DFT results

r2SCAN + T-matrix and Boltzmann transport run on monoclinic Ga2O3, nickel at an interstitial site (Ni_{i}), q = +2, 2 unpaired e⁻, directional avg., excl. free-carrier scattering (remark: this method missed its lab check on dopants that give free carriers; the defect's scattering is probably a little low; leaves out scattering by the defect's spin or reorientation) finished: defect concentration for a 10% reduction in lattice thermal conductivity at 300 K = 2.8e+19 cm⁻³, defect concentration for a 50% reduction in lattice thermal conductivity at 300 K = 5e+20 cm⁻³
HSE06 on r2SCAN geometries run on amorphous ternary oxide containing indium and gallium in a mole ratio of 3 to 1, In atom (bonded to 6 O; to 5 O without the defect; 3.39 Å from the defect) at an O vacancy holding two H (charge 0; as two H on metals; the missing O was bonded to 4 In; nearest metals In at 2.2 Å, In at 2.2 Å, In at 2.2 Å, In at 2.4 Å and In at 3.7 Å) (remark: such values missed their lab check, which had only other elements; a learned potential made the glass) finished: C_Q (e²qQ/h) of ¹¹⁵In = 313 MHz
r²SCAN run on Si0.5Ge0.5(100) with OH bound to the Si and H bound to the Ge of every dimer, alternately on either side of the row, recoil ejection of Si(OH) from the surface, outward normal recoil of the whole Si(OH) group, 2 Si-Si and 1 Si-Ge bonds to the surface, Si 2.18 Å below the highest atom, 1.22 nm² cell at 0 K (remark: not checked against measurements) finished: neutral Si(OH) removal energy at frozen geometry = 6.13 eV
r2SCAN with a full core hole run on non-crystalline In–Ga–Zn oxide with [In]:[Ga]:[Zn] = 1:1:2, O atom (neighbours Zn at 1.92 Å (which has 4 O), Zn at 2.01 Å (3 O), Zn at 2.07 Å (4 O), Zn at 2.13 Å (4 O); 2.49 Å from the defect) at an O vacancy (charge 0; the missing O was bonded to 1 In and 3 Zn; nearest metals In at 1.6 Å, Zn at 1.8 Å, Zn at 2.3 Å, Zn at 2.4 Å and Ga at 3.6 Å), 1 eV broadening applied, energy calibrant: measured ZnO peak (remark: such values missed their lab check; a learned potential made the glass) finished: O K-edge onset energy (σ = 0.25 Mb) = 531.91 eV, centre of gravity of the oxygen K-edge X-ray absorption spectrum over 528–548 eV = 538.41 eV, location of the 1st of 2 maxima in the O K-edge absorption cross-section = 533.7 eV, photon energy of O K-edge absorption peak 2 of 2 = 540.7 eV
r2SCAN+rVV10 run on a-SiO2 at a surface coverage of 4.1 OH/nm², reaction O-H* + O-GeMe3* → (O)2GeMe2* + CH4 (later ligand exchange; following O-H* + GeMe4 → O-GeMe3* + CH4; the grafted Ge is bonded to one O of the surface), simulation cell of area 1.45 nm² (remark: one patch of a glass that a learned potential made) finished: vacuum-referenced highest occupied level of the unreacted slab = -7.37 eV, lowest unoccupied energy level of the starting slab with respect to vacuum = -1.54 eV, change in outward dipole moment per cell from the initial surface to the transition state = 0.67 e Å
r2SCAN+rVV10 run on shorted Hf0.5Zr0.5O2-based FeCAP (Pca21 phase, (111) orientation) with Pt(111) electrodes, 6 cation planes thick, ordered alloy, fcc Pt strained to fit the film, abrupt single-domain model, polarization counted from cubic fluorite, with 1 O added for each outermost cation at its top interface, polarized away from the top interface (remark: the same calculation in HSE06 missed its lab check; an electrode reconstructed) finished: φBn at the interface where P points from the electrode into the film = 3.06 eV, φBn at the interface where P points from the film into the electrode = 2.40 eV, Φp (P pointing away from the interface) = 1.51 eV, depth of the valence-band maximum below the electrode Fermi level (P toward the interface) = 2.17 eV
RPBE//rev-vdW-DF2 run on SiF3CH3* dissociation to CH3* + SiF3* on Mo5Si3(110)-Si (remark: not checked against measurements) finished: surface reaction energy ΔE, each adsorbate in its own cell = 0.15 eV
r²SCAN run on non-crystalline In–Ga–Zn oxide with [In]:[Ga]:[Zn] = 3:2:1, O atom (bonded to 3 In and 1 Ga; 2.40 Å from the defect) at an O vacancy (charge 0; the missing O was bonded to 2 In, 1 Ga and 1 Zn; nearest metals Ga at 1.5 Å, In at 2.1 Å, In at 2.6 Å, Zn at 2.9 Å and Zn at 3.0 Å) (remark: not checked against measurements; a learned potential made the glass; with the core hole its sign may differ) finished: O 1s binding energy shift without final-state effects, relative to the O average in the defect-free film = 0.67 eV, defect-induced initial-state shift in the O 1s binding energy of the same atom = 0.36 eV